Simulation summary

## B2 AlIr(1 1 0) slab in #221, 8.4 Å film
DFT-LDA results
E_vac − E_F: 5.31 eV

## Al3GaO6 in Cm, neutral Ga-on-Al antisite (site 3 of 3), 30-atom cell, from the pure elements
MACE-MPA-0 (machine-learned potential) results
energy of formation: 2.84 eV

## 1T-PdTe2(10-10) slab, 10.6 Å film
DFT (PBE) results
E_vac − E_F: 4.84 eV

## hexagonal MoTiN2 in #187
LDA (VWN) results
density of states N(E) averaged over approximately E_F ± 0.4 eV: 0.340 states/eV per atom

## monoclinic Sn2Ge2C(0 1 0) slab in #8, 5.9 Å film
r2SCAN meta-GGA results
remark: doubtful: it includes the strain energy of another functional's geometry
surface energy: 0.44 J/m2

## orthorhombic Pt2TaSc(0 1 0) slab in #38, 8.7 Å film
DFT (PBE) results
remark: doubtful: it includes the strain energy of another functional's geometry
surface energy: 1.61 J/m2

## BAs in P63/mmc, sheet, 3 layers
DFT-LDA results
remark: doubtful
E_vac − E_F: 5.18 eV

## orthorhombic CuAuNa6O4 in #65, V_Na^{0} (site 3 of 4), 48-atom cell, from the pure elements
RPBE results
remark: doubtful: it includes the strain energy of another functional's geometry
energy of formation: 2.33 eV

## orthorhombic Sn4SrBa3O12 in #25
rigid-ion Morse (force field) results
remark: doubtful
cell volume per atom: 13.9 Å³ per atom

## monoclinic NbSeSBr2 in #12, P_S, 1 in 6
HSE06@PBE results
remark: doubtful
theoretical widest band gap in the vicinity of the Fermi level: 0.983 eV

## NaNO2 in Imm2, (010) surface, 10.8 Å film
PBE0@PBE results
theoretical direct band gap: 4.760 eV
expt.: bulk NaNO2 (Imm2): optical gap = 3.14 eV (single crystal, 298 K, approximate, optical absorption edge)

## neighborite (MgNaF3), (0 0 1) slab, 10.7 Å film
DFT-LDA results
valence band maximum below the vacuum level: 8.33 eV

## orthorhombic Be2CaGe2 in #67, Al_Ge (4-fold site), 1 in 12
DFT (PBE) results
lattice parameter a: 5.650 Å
unit cell dimension b: 5.684 Å
unit-cell parameter c: 9.950 Å
average nearest-neighbor distance at the 4-coordinate dopant site: 2.440 Å
lattice volume change on a per-atom basis: -0.409 %

## cubic Sn3Si5 in #215, Li_i^{0}, 32-atom cell
DFT (PBEsol) results
theoretical widest band gap in the vicinity of the Fermi level: 0.362 eV
theoretical gap between the highest occupied and lowest unoccupied levels: 0.000 eV

## HfZrO4 in I41/a
r2SCAN meta-GGA results
cell volume per atom: 11.1 Å³ per atom

## orthorhombic Ga2AlAs3(0 1 0) slab in #36, 6.9 Å film
DFT (PBEsol) results
surface energy: 0.62 J/m2

## trigonal AlInCu2O4 in #164, Cu_In^{0}, 32-atom cell
DFT (PBE) results
average nearest-neighbor outward relaxation at the defect site: -0.070 Å
maximum atomic displacement in the host lattice: 0.071 Å

## hexagonal CaFCl in #194, Sc_Ca, 1 in 8
r2SCAN meta-GGA results
net magnetic moment of the simulation cell (spin only): 1 μ_B
maximum local spin moment: 0.524 μ_B

## orthorhombic Al2In3As2Sb3(1 0 0) slab in #44, 8.9 Å film
DFT-LDA results
theoretical energy gap: 0.64 eV

## CdI2-type MgI2, nanosheet, 2 layers
PBE+D3(BJ) results
cleavage energy: 0.22 J/m2

## orthorhombic AlInN2(1 0 0) slab in #33, 8.6 Å film
HSE06@PBE results
theoretical energy gap: 2.01 eV
expt.: Al0.5In0.5N (alloy, wurtzite, P63mc): optical gap = 2.56 eV (film, sputtered on sapphire, degenerate n-type 10^20-10^21 cm-3, Burstein-Moss shifted)

## cubic LiAu3(1 1 1) slab in #221, 11.5 Å film
PW91 results
theoretical energy gap: 0.00 eV

## CuPt-ordered GaAlAs2(11-20) slab, 10.0 Å film
HSE06@PBE results
CBM depth below vacuum: 4.14 eV

## monoclinic WZnSr2O6(0 1 0) slab, 11.2 Å film
CHGNet 0.3.0 (machine-learned potential) results
surface energy: 0.95 J/m2

## MgSiO3 in C2/m, (100) surface, 20.7 Å film
DFT (PBE) results
remark: doubtful: it includes the strain energy of another functional's geometry
surface energy: 0.84 J/m2

## orthorhombic VTiGe4(1 1 0) slab in #22, 6.4 Å film
DFT (PBEsol) results
E_vac − E_F: 4.43 eV

## monoclinic Zr3Hf3N4 in #8
DFT (PBEsol) results
average distance between Hf and its 3 nearest neighbours: 2.213 Å

## zincblende SiGe, Si_Ge^{0}, 32-atom cell, Ge-rich
DFT (PBE) results
remark: doubtful: it includes the strain energy of another functional's geometry
energy of formation: -0.19 eV

## orthorhombic Mn3S2Se(0 1 0) slab in #71, 7.3 Å film
DFT-LDA results
E_vac − E_F: 4.19 eV

## BiSbSe2Te, V_Se^{0} (next to 1 Bi and 2 Sb) in a sheet, 20-atom cell, from the pure elements
DFT-LDA results
energy of formation: 1.31 eV

## TiCoNiSi2 in I-4m2, (100) surface, 3.6 Å film
DFT-LDA results
density of states N(E) averaged over approximately E_F ± 0.2 eV: 0.791 states/eV per atom

## Sc3CdC in Pm-3m
SevenNet-l3i5 (machine-learned potential) results
cell volume per atom: 19.0 Å³ per atom